Simulation summary

Formula  Symmetry  Theory  Result
hexagonal MnCo$_6$P$_4$  P$\bar{6}$m2  r2SCAN  formation energy -0.51 eV/atom
CoAlF5  No. 12  r²SCAN+U  field gradient Vzz (Co) 8.58 ×10²¹ V/m²; field gradient's asymmetry (Co) 0.05; quadrupole coupling size (Co) 87.1 MHz; highest NQR line (Co) 18.7 MHz; field gradient Vzz (Al) -0.59 ×10²¹ V/m²; field gradient's asymmetry (Al) 0.05